{"compound": "ZnInPS", "space_group": "R3m", "method": "r2SCAN meta-GGA", "lattice thermal conductivity in its best direction at 300 K by the Boltzmann equation in r2SCAN [W/(m K)]": 15.05, "rise in the lattice thermal conductivity in r2SCAN at 300 K with one isotope of each element [%]": 1.53}
{"compound": "AcSeBr", "space_group": "P2_1/c", "method": "r²SCAN+rVV10", "lattice thermal conductivity in its best direction at 300 K by the Boltzmann equation in r2SCAN [W/(m K)]": 1.27}
{"compound": "Ba2Lu2O5", "space_group": "Ima2", "method": "r2SCAN meta-GGA", "lattice thermal conductivity in its best direction at 300 K by the Boltzmann equation in r2SCAN [W/(m K)]": 2.65}
{"compound": "RbKTe", "space_group": "P4/nmm", "method": "r²SCAN+rVV10", "lattice thermal conductivity in its best direction at 300 K by the Boltzmann equation in r2SCAN [W/(m K)]": 0.92}
{"compound": "Mg3NF3", "space_group": "Pm-3m", "method": "r2SCAN meta-GGA", "lattice thermal conductivity in its best direction at 300 K by the Boltzmann equation in r2SCAN [W/(m K)]": 19.35}
{"compound": "Ag2HfTe3", "space_group": "C2/m", "method": "r2SCAN meta-GGA", "lattice thermal conductivity in its best direction at 300 K by the Boltzmann equation in r2SCAN [W/(m K)]": 1.02}
{"compound": "Y2CSe", "space_group": "P6_3/mmc", "system": "temperature: 300", "method": "r2SCAN meta-GGA", "lattice thermal conductivity in its best direction at 300 K by the Boltzmann equation in r2SCAN [W/(m K)]": 8.66, "mean lattice thermal conductivity with one isotope of each element at 300 K by the Boltzmann equation in r2SCAN [W/(m K)]": 8.78, "share of the heat-carrying phonons' scattering that is by four-phonon collisions at 300 K by the Boltzmann equation in r2SCAN [%]": 7.3, "free path beyond which half of the heat is carried at 300 K by the Boltzmann equation in r2SCAN [nm]": 21.6, "lattice thermal conductivity along a at 300 K by the Boltzmann equation in r2SCAN [W/(m K)]": 8.66, "lattice thermal conductivity along b at 300 K by the Boltzmann equation in r2SCAN [W/(m K)]": 8.66}
{"compound": "chalcopyrite silver gallium diselenide", "method": "r²SCAN+rVV10", "lattice thermal conductivity in its best direction at 300 K by the Boltzmann equation in r2SCAN [W/(m K)]": 0.70}
{"compound": "ZnSiAsP", "space_group": "I2_12_12_1", "method": "r2SCAN meta-GGA", "lattice thermal conductivity in its best direction at 300 K by the Boltzmann equation in r2SCAN [W/(m K)]": 20.70}
{"compound": "neodymia (Nd2O3)", "space_group": "P-3m1", "method": "r2SCAN meta-GGA", "lattice thermal conductivity in its best direction at 300 K by the Boltzmann equation in r2SCAN [W/(m K)]": 5.47}
{"compound": "MgHgTe2", "space_group": "I-42d", "system": "temperature: 300", "method": "r2SCAN meta-GGA", "lattice thermal conductivity in its best direction at 300 K by the Boltzmann equation in r2SCAN [W/(m K)]": 0.81, "mean lattice thermal conductivity with one isotope of each element at 300 K by the Boltzmann equation in r2SCAN [W/(m K)]": 0.81, "share of the heat-carrying phonons' scattering that is by four-phonon collisions at 300 K by the Boltzmann equation in r2SCAN [%]": 30.6, "free path beyond which half of the heat is carried at 300 K by the Boltzmann equation in r2SCAN [nm]": 41.2, "lattice thermal conductivity along a at 300 K by the Boltzmann equation in r2SCAN [W/(m K)]": 0.79, "lattice thermal conductivity along b at 300 K by the Boltzmann equation in r2SCAN [W/(m K)]": 0.79}
{"compound": "SnGe2O6", "space_group": "P4_2/mnm", "system": "temperature: 300", "method": "r2SCAN meta-GGA", "lattice thermal conductivity in its best direction at 300 K by the Boltzmann equation in r2SCAN [W/(m K)]": 28.07, "mean lattice thermal conductivity with one isotope of each element at 300 K by the Boltzmann equation in r2SCAN [W/(m K)]": 25.52, "share of the heat-carrying phonons' scattering that is by four-phonon collisions at 300 K by the Boltzmann equation in r2SCAN [%]": 2.6, "free path beyond which half of the heat is carried at 300 K by the Boltzmann equation in r2SCAN [nm]": 63.9, "lattice thermal conductivity along a at 300 K by the Boltzmann equation in r2SCAN [W/(m K)]": 22.60, "lattice thermal conductivity along b at 300 K by the Boltzmann equation in r2SCAN [W/(m K)]": 22.60}
{"compound": "Ga2SiTe", "space_group": "I-42d", "method": "r2SCAN meta-GGA", "lattice thermal conductivity in its best direction at 300 K by the Boltzmann equation in r2SCAN [W/(m K)]": 12.23, "rise in the lattice thermal conductivity in r2SCAN at 300 K with one isotope of each element [%]": 3.3}
{"compound": "La4O4SeS2", "space_group": "Amm2", "method": "r2SCAN meta-GGA", "lattice thermal conductivity in its best direction at 300 K by the Boltzmann equation in r2SCAN [W/(m K)]": 8.03}
{"compound": "LaScTeO6", "space_group": "P-31c", "method": "r2SCAN meta-GGA", "lattice thermal conductivity in its best direction at 300 K by the Boltzmann equation in r2SCAN [W/(m K)]": 6.14}
{"compound": "bismuth(III) arsenate (BiAsO4)", "space_group": "I4_1/a", "method": "r2SCAN meta-GGA", "lattice thermal conductivity in its best direction at 300 K by the Boltzmann equation in r2SCAN [W/(m K)]": 2.91}
{"compound": "LaInO", "space_group": "P4/nmm", "system": "temperature: 300", "method": "r2SCAN meta-GGA", "remark": "without scattering by electrons; metallic, and in good metals electrons carry most of the heat; the lattice part leaves out scattering by electrons, so may be too high", "lattice thermal conductivity in its best direction at 300 K by the Boltzmann equation in r2SCAN [W/(m K)]": 2.90, "mean lattice thermal conductivity with one isotope of each element at 300 K by the Boltzmann equation in r2SCAN [W/(m K)]": 2.26, "lattice thermal conductivity along a at 300 K by the Boltzmann equation in r2SCAN [W/(m K)]": 2.90, "lattice thermal conductivity along b at 300 K by the Boltzmann equation in r2SCAN [W/(m K)]": 2.90, "lattice thermal conductivity along c at 300 K by the Boltzmann equation in r2SCAN [W/(m K)]": 0.97}
{"compound": "CdZn4Se4S", "space_group": "Imm2", "method": "r2SCAN meta-GGA", "lattice thermal conductivity in its best direction at 300 K by the Boltzmann equation in r2SCAN [W/(m K)]": 11.04}
{"compound": "MgBeSi2P4", "space_group": "I-4", "method": "r2SCAN meta-GGA", "lattice thermal conductivity in its best direction at 300 K by the Boltzmann equation in r2SCAN [W/(m K)]": 36.34}
{"compound": "CaAs2O6", "space_group": "P-31m", "method": "r2SCAN meta-GGA", "lattice thermal conductivity in its best direction at 300 K by the Boltzmann equation in r2SCAN [W/(m K)]": 21.72}
{"compound": "δ′-strontium metasilicate", "space_group": "P2_1/c", "method": "r2SCAN meta-GGA", "lattice thermal conductivity in its best direction at 300 K by the Boltzmann equation in r2SCAN [W/(m K)]": 2.47}
{"compound": "digallium tritelluride (Ga2Te3)", "space_group": "Cc", "method": "r2SCAN meta-GGA", "lattice thermal conductivity in its best direction at 300 K by the Boltzmann equation in r2SCAN [W/(m K)]": 3.81}
{"compound": "AgZn2GaTe4", "space_group": "I-42m", "method": "r²SCAN+rVV10", "lattice thermal conductivity in its best direction at 300 K by the Boltzmann equation in r2SCAN [W/(m K)]": 4.52}
{"compound": "half-Heusler ThNiSn", "method": "r2SCAN meta-GGA", "lattice thermal conductivity in its best direction at 300 K by the Boltzmann equation in r2SCAN [W/(m K)]": 6.58, "rise in the lattice thermal conductivity in r2SCAN at 300 K with one isotope of each element [%]": 1.45}
{"compound": "ZnInAsTe", "space_group": "R3m", "method": "r²SCAN+rVV10", "lattice thermal conductivity in its best direction at 300 K by the Boltzmann equation in r2SCAN [W/(m K)]": 13.13}
{"compound": "MgBe2Te3", "space_group": "Imm2", "system": "temperature: 300", "method": "r²SCAN+rVV10", "lattice thermal conductivity in its best direction at 300 K by the Boltzmann equation in r2SCAN [W/(m K)]": 27.63, "mean lattice thermal conductivity with one isotope of each element at 300 K by the Boltzmann equation in r2SCAN [W/(m K)]": 26.72, "share of the heat-carrying phonons' scattering that is by four-phonon collisions at 300 K by the Boltzmann equation in r2SCAN [%]": 12.0, "free path beyond which half of the heat is carried at 300 K by the Boltzmann equation in r2SCAN [nm]": 99.8, "lattice thermal conductivity along a at 300 K by the Boltzmann equation in r2SCAN [W/(m K)]": 18.46, "lattice thermal conductivity along b at 300 K by the Boltzmann equation in r2SCAN [W/(m K)]": 27.63}
{"compound": "olivine-type Mg2SnS4", "method": "r2SCAN meta-GGA", "lattice thermal conductivity in its best direction at 300 K by the Boltzmann equation in r2SCAN [W/(m K)]": 3.45}
{"compound": "CdIn4P4S", "space_group": "R3m", "system": "temperature: 300, grain: 20", "method": "r²SCAN+rVV10", "lattice thermal conductivity in its best direction at 300 K by the Boltzmann equation in r2SCAN [W/(m K)]": 22.49, "mean lattice thermal conductivity with one isotope of each element at 300 K by the Boltzmann equation in r2SCAN [W/(m K)]": 20.67, "share of the heat-carrying phonons' scattering that is by four-phonon collisions at 300 K by the Boltzmann equation in r2SCAN [%]": 24.9, "free path beyond which half of the heat is carried at 300 K by the Boltzmann equation in r2SCAN [nm]": 174.9, "lattice thermal conductivity along a at 300 K by the Boltzmann equation in r2SCAN [W/(m K)]": 22.49, "lattice thermal conductivity along b at 300 K by the Boltzmann equation in r2SCAN [W/(m K)]": 22.49}
{"compound": "Mg2OS", "space_group": "Pmmn", "method": "r2SCAN meta-GGA", "lattice thermal conductivity in its best direction at 300 K by the Boltzmann equation in r2SCAN [W/(m K)]": 12.04}
{"compound": "Cd2BeTe3", "space_group": "Cmc2_1", "system": "temperature: 300", "method": "r2SCAN meta-GGA", "lattice thermal conductivity in its best direction at 300 K by the Boltzmann equation in r2SCAN [W/(m K)]": 4.84, "mean lattice thermal conductivity with one isotope of each element at 300 K by the Boltzmann equation in r2SCAN [W/(m K)]": 4.64, "share of the heat-carrying phonons' scattering that is by four-phonon collisions at 300 K by the Boltzmann equation in r2SCAN [%]": 16.3, "free path beyond which half of the heat is carried at 300 K by the Boltzmann equation in r2SCAN [nm]": 189.8, "lattice thermal conductivity along a at 300 K by the Boltzmann equation in r2SCAN [W/(m K)]": 4.32, "lattice thermal conductivity along b at 300 K by the Boltzmann equation in r2SCAN [W/(m K)]": 4.53}
{"compound": "Zn5Se4S", "space_group": "R3m", "method": "r2SCAN meta-GGA", "lattice thermal conductivity in its best direction at 300 K by the Boltzmann equation in r2SCAN [W/(m K)]": 15.65}
{"compound": "MgCd2O3", "space_group": "Cmc21", "method": "r2SCAN meta-GGA", "lattice thermal conductivity in its best direction at 300 K by the Boltzmann equation in r2SCAN [W/(m K)]": 11.26}